rev-vdW-DF2 predicts that cyclo[CCCHCHCH]* to CCHCHCHC* over Al-terminated Al$_{3}$Ta(110) has a stretched C–C distance of the dissociating bond in the transition state of 2.07 Å, a magnitude of the imaginary frequency at the transition state in the rigid-slab approximation of 355 cm⁻¹, a net Bader charge on the adsorbate in the activated complex of -3.07 e and a ZPE difference between transition state and initial state of -0.05 eV. rev-vdW-DF2 predicts that CCHCC* → CHCC* + C* on Ru(0001) has a stretched C–C distance of the dissociating bond in the transition state of 2.04 Å, a magnitude of the imaginary frequency at the transition state in the rigid-slab approximation of 408 cm⁻¹, a net Bader charge on the adsorbate in the activated complex of -1.23 e and a ZPE difference between transition state and initial state of -0.07 eV. rev-vdW-DF2 predicts that the decomposition of *CH$_{2}$C to *CH$_{2}$ and *C over IrSi(011) with Si termination (axis convention b < a < c) (remark: the barrier may be too low, as DFT didn't follow the whole path) has a stretched C–C distance of the dissociating bond in the transition state of 2.03 Å, a magnitude of the imaginary frequency at the transition state in the rigid-slab approximation of 259 cm⁻¹, a net Bader charge on the adsorbate in the activated complex of -0.92 e and a ZPE difference between transition state and initial state of -0.07 eV. rev-vdW-DF2 predicts that the reaction NCCN* → 2 CN* on Mo(321) has a stretched C–C distance of the dissociating bond in the transition state of 1.66 Å, a magnitude of the imaginary frequency at the transition state in the rigid-slab approximation of 200 cm⁻¹, a net Bader charge on the adsorbate in the activated complex of -2.48 e and a ZPE difference between transition state and initial state of -0.03 eV. rev-vdW-DF2 predicts that CCCCC(ads) → CCCC(ads) + C(ads) on mixed-terminated (Al/Co) CoAl(110) has a stretched C–C distance of the dissociating bond in the transition state of 1.91 Å, a magnitude of the imaginary frequency at the transition state in the rigid-slab approximation of 364 cm⁻¹, a net Bader charge on the adsorbate in the activated complex of -3.30 e and a ZPE difference between transition state and initial state of -0.04 eV. rev-vdW-DF2 predicts that CH$_{3}$CH(ads) → CH$_{3}$(ads) + CH(ads) on CoSi$_{2}$(111) with Si termination has a stretched C–C distance of the dissociating bond in the transition state of 2.08 Å, a magnitude of the imaginary frequency at the transition state in the rigid-slab approximation of 480 cm⁻¹, a net Bader charge on the adsorbate in the activated complex of -1.13 e and a ZPE difference between transition state and initial state of -0.10 eV. rev-vdW-DF2 predicts that CHCHCCHCH(ads) → CHCHC(ads) + C$_{2}$H$_{2}$(ads) on NiSi$_{2}$(111) with Si termination has a stretched C–C distance of the dissociating bond in the transition state of 2.21 Å, a magnitude of the imaginary frequency at the transition state in the rigid-slab approximation of 322 cm⁻¹, a net Bader charge on the adsorbate in the activated complex of -2.87 e and a ZPE difference between transition state and initial state of -0.09 eV. rev-vdW-DF2 gives CH$_{3}$C(CH)N(ads) → CH$_{3}$CN(ads) + CH(ads) on W(110) a stretched C–C distance of the dissociating bond in the transition state of 1.91 Å, a magnitude of the imaginary frequency at the transition state in the rigid-slab approximation of 394 cm⁻¹, a net Bader charge on the adsorbate in the activated complex of -1.95 e and a ZPE difference between transition state and initial state of -0.10 eV. rev-vdW-DF2 gives the reaction (Cp)* → CHCHCHCHCH* on Si-terminated PtSi(011) (axes b < a < c) a stretched C–C distance of the dissociating bond in the transition state of 2.33 Å, a magnitude of the imaginary frequency at the transition state in the rigid-slab approximation of 481 cm⁻¹, a net Bader charge on the adsorbate in the activated complex of -0.98 e and a ZPE difference between transition state and initial state of -0.10 eV. rev-vdW-DF2 predicts that the reaction C2* → 2 C* on Co/Si-terminated CoSi(100) (remark: the surface itself rearranges) has a stretched C–C distance of the dissociating bond in the transition state of 2.12 Å, a magnitude of the imaginary frequency at the transition state in the rigid-slab approximation of 226 cm⁻¹, a net Bader charge on the adsorbate in the activated complex of -2.74 e and a ZPE difference between transition state and initial state of -0.05 eV. rev-vdW-DF2 gives the reaction CCCCC* → CCC* + C2* on Si-terminated MnP-type RhSi(011) (axes b < a < c) (remark: a much lower path may exist) a stretched C–C distance of the dissociating bond in the transition state of 2.02 Å, a magnitude of the imaginary frequency at the transition state in the rigid-slab approximation of 429 cm⁻¹, a net Bader charge on the adsorbate in the activated complex of -2.62 e and a ZPE difference between transition state and initial state of -0.08 eV. rev-vdW-DF2 gives the reaction CHCHCHC* → CHCHC* + CH* on Si-terminated TiSi(210) (axes b < c < a) a stretched C–C distance of the dissociating bond in the transition state of 2.14 Å, a magnitude of the imaginary frequency at the transition state in the rigid-slab approximation of 347 cm⁻¹, a net Bader charge on the adsorbate in the activated complex of -3.04 e and a ZPE difference between transition state and initial state of -0.11 eV. rev-vdW-DF2 predicts that decomposition of adsorbed C$_{2}$H$_{5}$ to adsorbed CH$_{3}$ and adsorbed CH$_{2}$ on Al/Ir-terminated IrAl(110) has a stretched C–C distance of the dissociating bond in the transition state of 1.93 Å, a magnitude of the imaginary frequency at the transition state in the rigid-slab approximation of 544 cm⁻¹, a net Bader charge on the adsorbate in the activated complex of -0.39 e and a ZPE difference between transition state and initial state of -0.09 eV. rev-vdW-DF2 gives breakdown of C$_{2}$H$_{5}$ already adsorbed on Al-terminated θ-CuAl$_{2}$(001) into co-products CH$_{3}$* and CH$_{2}$* a stretched C–C distance of the dissociating bond in the transition state of 2.18 Å, a magnitude of the imaginary frequency at the transition state in the rigid-slab approximation of 541 cm⁻¹, a net Bader charge on the adsorbate in the activated complex of -1.26 e and a ZPE difference between transition state and initial state of -0.13 eV. rev-vdW-DF2 predicts that decomposition of adsorbed CH$_{3}$C(CH)CH to adsorbed CH$_{3}$CCH and adsorbed CH on Al/Ni-terminated NiAl(110) has a stretched C–C distance of the dissociating bond in the transition state of 1.90 Å, a magnitude of the imaginary frequency at the transition state in the rigid-slab approximation of 372 cm⁻¹, a net Bader charge on the adsorbate in the activated complex of -2.24 e and a ZPE difference between transition state and initial state of -0.07 eV. rev-vdW-DF2 predicts that CCCC* dissociation into CCC* and C* on the Si-terminated NbSi$_{2}$(10$\bar{1}$2) surface (remark: the surface itself rearranges) has a stretched C–C distance of the dissociating bond in the transition state of 1.92 Å, a magnitude of the imaginary frequency at the transition state in the rigid-slab approximation of 413 cm⁻¹, a net Bader charge on the adsorbate in the activated complex of -4.76 e and a ZPE difference between transition state and initial state of -0.07 eV.